Simulation summary

compound & space group & theory & field gradient Vzz (W) [×10²¹ V/m²] & field gradient's asymmetry (W) & field gradient Vzz (Te) [×10²¹ V/m²] & field gradient's asymmetry (Te) \\
\hline
triclinic WTeCl₉ & No. 2 & r²SCAN+U+rVV10 & 22.1 & 0.95 & -27.5 & 0.05 \\